Calculated properties

Compound, Symmetry, Theory, Remark, Mixing enthalpy with respect to R-3c AgTaO3 and R-3c LiTaO3 [meV per atom]
LiAgTa2O6, R32, r2SCAN meta-GGA, doubtful: the cell and its end members may not have kept one structure, 26.61